With DFT-PBEsol, we obtain for FePO4 (Cmcm) (spins alternating (001) planes) a total magnetic moment per atom of 0.00 μ_B/atom.